Simulation summary

Compound & Symmetry & Case & Functional & Remark & Result \\
\hline
MgCd4O5 & I-4 & (100) surface, 15.7 Å film & HSE03 & - & calculated min. direct gap 0.698 eV \\
lutetium gold silicide (LuAuSi) & P-6m2 & (11-20) surface plane, 6.4 Å thick film & PBEsol & - & γ_surf 1.6 J m-2 \\
As2B2GaSb & Imm2 & - & r2SCAN-L & doubtful: it includes the strain energy of another functional's geometry & formation energy 0.1 eV atom⁻¹ \\
intermetallic V2Fe4Ni3Pt3 & I4/mmm & - & PBEsol & - & mean atomic volume 12 A^3/atom \\